Computed values

Formula & Symmetry & Case & Theory & Remark & Result \\
\hline
TiSe2 & Pa-3 & - & DFT (LDA) & doubtful: it includes the strain energy of another functional's geometry & energy difference ΔE with respect to the octahedral 1T phase 289.7 meV/atom \\
Br3 Ir1 Te6 & R-3c & uniaxial [0001] strain of -0.75% & r2SCAN+rVV10 & - & atomic volume 31.0 Å^3/atom \\
As3 Ga5 N2 & R3m & - & PET-OMat-S (machine-learned potential) & - & heat of formation -0.10 eV per atom \\
ordered Sn0.6Ge0.4 & Imm2 & - & DFT-r2SCAN & - & calculated energy gap 0.00 eV \\
Al1 Ca2 Nb1 O6 & Fm-3m & - & BEEF-vdW & - & lowest ω_opt(Γ) (< 0 if imaginary) -186.0 cm⁻¹ \\
Na2 O4 P1 Tl1 & I-42m & - & DSH & - & calculated lowest direct band-gap energy E_dir 6.202 eV \\
C2 Si1 Ta1 Ti3 & Cmcm & - & DFT-PBEsol & - & lowest ω_opt(Γ) (< 0 if imaginary) 106.5 cm⁻¹ \\
Ag3 Sb2 Y1 & P-3m1 & - & DFT-r2SCAN & - & heat of formation -0.40 eV per atom \\
TaVSi3C5 & Cm & - & DFT-r2SCAN & - & heat of formation -0.06 eV per atom \\
Al3 Ni1 Rh1 & P3m1 & - & DFT-PBEsol & - & density of states N(E) averaged over approximately EF ± 0.2 eV 0.398 states/eV per atom; G_VRH 76.27 GPa; E_VRH 195.4 GPa; C11 238.1 GPa; C12 103.9 GPa; C13 90.46 GPa \\
Ca1 Se3 Sn2 & P-3m1 & - & B3LYP & - & calculated energy gap 1.39 eV \\
CH3Cl & P21/c & at 2 GPa & rev-vdW-DF2 & - & conduction-band effective mass 1.28 m0 \\